Crystal  Space group  Case  Theory  Result
TiPdNiGa  F-43m  on the lattice of TiPdNiAl  r2SCAN+rVV10  electronic DOS in a window of about ±0.2 eV centered on the Fermi energy 0.784 states/eV per atom; ⟨v$_{F}$⟩ 3.025 10⁵ m/s; maximum site-projected spin moment 0.000 μ_B
SnPdSb$_{2}$  Cmmm  -  r²SCAN  electronic DOS in a window of about ±0.2 eV centered on the Fermi energy 0.533 states/eV per atom; ⟨v$_{F}$⟩ 7.890 10⁵ m/s